Compound & Symmetry & Functional & Remark & NaCl–NaF mixing energy (Fm$\bar{3}$m endmembers as reference) [meV/atom] \\
\hline
Na$_{4}$ClF$_{3}$ & Pm$\bar{3}$m, #221 & PBE+D3(BJ) & doubtful: the cell and its end members may not have kept one structure & 122.3 \\